- Mg2Ga3AlO8 [C2/m, No. 12], neutral vacant oxygen site (VO) (next to 2 Ga and 2 Mg), 28-atom cell, from the pure elements: LDA (remark: doubtful: it includes the strain energy of another functional's geometry) formation energy 5.43 eV
- Sr2Pd4GeBi3 [P-4m2], neutral Pd vacancy (site 2 of 3), 30-atom cell: r²SCAN density of states N(E) averaged over approximately E_F ± 0.4 eV 0.501 states/eV per atom
- Mg2CrMn3S8 [R-3m], neutral Mn vacancy, 28-atom cell, from the pure elements: HSE06 (remark: doubtful: it includes the strain energy of another functional's geometry) formation energy 1.50 eV
- CsNa2CuO2 [I4/mmm], neutral Cu vacancy, 30-atom cell, from the pure elements: MACE-MPA-0+D3(BJ) (machine-learned potential) formation energy 1.13 eV